Simulation summary

beta-beryllia, Ru incorporated on the Be sublattice (Ru_{Be}), 1 of 16 replaced by HSE -> substitution energy E_sub 8.92 eV
Mg6Ir2Ag (space group P-3m1, No. 164), Al incorporated on the Mg sublattice (Al_{Mg}) (next to 4 Ir and 10 Mg), 1 of 24 replaced by r2SCAN+SOC -> electronic density of states near the Fermi level (within about 0.4 eV) 0.380 states/eV per atom
Cu2ZrS3 (space group C2/m), (001) surface, 12.8 Å film by BEEF-vdW -> theoretical band-gap energy 0.67 eV
Ni8P (space group I4/mmm, No. 139), (101) facet, 9.4 Å slab by HSE12s (remark: doubtful: it includes the strain energy of another functional's geometry) -> surface energy γ 0.47 J m⁻²
auricupride (AuCu3), Co incorporated on the Au sublattice (Co_{Au}), 1 of 8 replaced by r2SCAN+rVV10 (remark: doubtful: it includes the strain energy of another functional's geometry) -> substitution energy E_sub 0.71 eV
Ca2Ag3AlSn4 (space group P-4m2, No. 115), neutral missing Ca atom (v_{Ca}), 30-site supercell by r²SCAN -> mean outward displacement of first-shell atoms from the defect site -0.001 Å, largest atomic shift in the host crystal 0.102 Å
AcSCl (space group F-43m, No. 216), (110) facet, 12.3 Å slab by HSE -> surface energy γ 0.46 J m⁻²
Ba2Sr4Bi3O2 (space group I4/mmm, No. 139), (100) facet, 7.6 Å slab by GGA-PBEsol -> mean NN distance 2.769 Å, slab thickness between the outermost nuclei 5.436 Å, closest atom–atom distance 2.475 Å